Calculations on a two-dimensional structure of ScBiSb₂Te₆ with DFT (PBEsol) (remark: doubtful) yield an ionization energy of 5.39 eV.

Calculations on the (112̄0) facet of wurtzite aluminium arsenide (space group P6₃mc) (film thickness 6.0 Å) with RPBE+D3 yield an ionization energy of 5.37 eV. As measured, AlAs (F-43m) has an ionisation energy of 6 eV.

With HSE06@PBE, we obtain for the (112̄0) facet of ordered In₀.₅Ga₀.₅N (space group P3m1) (film thickness 10.1 Å) an ionization energy of 6.08 eV.

Calculations on the (112̄0) facet of Al₂NP (space group P3m1) (film thickness 3.5 Å) with DFT (PBE) yield an ionization energy of 5.70 eV.

With RPBE, we obtain for the (010) facet of sinoite (disilicon dinitride oxide) (film thickness 11.0 Å) an ionization energy of 6.41 eV.

Calculations on the (110) surface of YPaO4 (space group I41/amd) (3.8 Å film) with DFT (r2SCAN) yield an ionization energy of 5.58 eV.

Calculations on a sheet of Ga2SeS (space group R3m) (3 layers) with PBE+D3(BJ) (remark: doubtful) yield an ionization energy of 5.14 eV.

With DFT (r2SCAN), we obtain for the (110) facet of tetragonal AISe (film thickness 12.9 Å) an ionization energy of 5.83 eV.

With DFT (r2SCAN), we obtain for the (112̄0) facet of K₄ZnAs₂ (space group R3̄m) (film thickness 8.5 Å) an ionization energy of 2.93 eV.

Calculations on the (112̄0) facet of rhombohedral elemental antimony (space group R3̄m) (film thickness 6.6 Å) with DFT (PBE) yield an ionization energy of 4.68 eV.

With PBE+D3, we obtain for the (110) facet of Ag₃Br₂I (space group I4/mmm) (film thickness 8.7 Å) an ionization energy of 5.20 eV.

With DFT (r2SCAN), we obtain for a neutral Te vacancy (site 2 of 5) in a sheet of BiSb3SeTe5 (20-atom cell) (remark: doubtful) an ionization energy of 4.76 eV.

With HSE06@PBE, we obtain for the (010) surface of InGa4P3As2 (space group Cm) (4.0 Å film) an ionization energy of 5.78 eV.

Calculations on a sheet of GaSe with HSE06@PBE yield an ionization energy of 6.17 eV.

With PBE0@PBE, we obtain for the (110) facet of c-boron nitride (film thickness 6.4 Å) an ionization energy of 7.92 eV.

Calculations on a two-dimensional structure of ordered W₀.₅Mo₀.₅O₃ (space group Pm) (2L) with rev-vdW-DF2 (remark: doubtful) yield an ionization energy of 7.86 eV.

Calculations on the (0001) facet of Mo₃TlTe₃ (space group P6₃/m) (film thickness 9.2 Å) with DFT (PBEsol) yield an ionization energy of 4.52 eV.

With HSE06@PBE, we obtain for a two-dimensional structure of 4H-stannic sulfide (2L) an ionization energy of 7.27 eV. In the lab, SnS2 (P-3m1) shows an ionisation energy of 6.44 eV (single crystal, 300 K, slight surface contamination, possible band bending, XPS).

Calculations on the (111) surface of antifluorite K2Se (space group Fm-3m) (8.6 Å film) with DFT-LDA yield an ionization energy of 3.61 eV.

Calculations on the (001) facet of orthorhombic calcium titanium trioxide (space group Pnma) (film thickness 8.0 Å) with DFT (PBEsol) yield an ionization energy of 6.15 eV.

With DFT (PBE), we obtain for the (112̄0) facet of ordered Sr₀.₅Ca₀.₅Br₂ (space group R3̄m) (film thickness 7.8 Å) an ionization energy of 5.65 eV.

Calculations on the (112̄0) facet of InN (indium mononitride) (film thickness 5.3 Å) with DFT (PBE) yield an ionization energy of 5.19 eV.

Calculations on a two-dimensional structure of SnScSbTe₄ with LAK (remark: doubtful) yield an ionization energy of 4.08 eV.

Calculations on the (001) facet of trirutile lithium hexafluorotitanate (film thickness 18.1 Å) with DFT (r2SCAN) yield an ionization energy of 8.79 eV.